Calculated properties

[HSE06+D3] C₁₆H₄₈Ge₄Al₂P₂ (No. 2) (remark: doubtful): hole effective mass (harmonic mean over directions) = 3.636 m0
[DFT-LDA] C₆H₄BClF₃PO₂ (No. 15) (remark: doubtful): hole effective mass (harmonic mean over directions) = 6.546 m0
[BLYP] SnCd₃SeTe₃ (No. 160): hole effective mass (harmonic mean over directions) = 1.496 m0
[HSE06+D3] O2BrF (Cc) (remark: doubtful: two programs disagree under rev-vdW-DF2): hole effective mass (harmonic mean over directions) = 1.854 m0